{"formula": "monoclinic zirconium dioxide", "sg": "P21/c, No. 14", "case": "N atom occupying an O lattice site adjacent to a Ta atom occupying a Zr lattice site (NO–TaZr), charge -1, spin 1/2, on the O site with 4 Zr at a mean 2.21 Å, about C1 symmetry, nucleus: Zr with 7 O at 2.05 to 2.29 Å, 3.48 Å from the atom with the most spin", "xc": "PBEsol on HSE06 geometries", "remark": "hardly checked against measurements for such a metal; the isotropic part is numerically unsure by about 3 MHz; the isotropic part lacks core polarization", "⁹¹Zr Fermi contact term A_iso [MHz]": -8.74}
{"formula": "ordered Hf0.5Zr0.5O2", "sg": "Pc, No. 7", "case": "Sb atom occupying a Hf lattice site (SbHf), polar orthorhombic phase, Hf and Zr in alternate (001) planes, charge 0, spin 1/2, about C1 symmetry, nucleus: Zr with 7 O at 2.05 to 2.31 Å, 3.6 Å from the atom with the most spin", "xc": "DD-PBE0 on HSE06 geometries", "remark": "this charge is never the stable one; the isotropic part is numerically unsure by about 3 MHz; the isotropic part lacks core polarization", "⁹¹Zr Fermi contact term A_iso [MHz]": 3.59}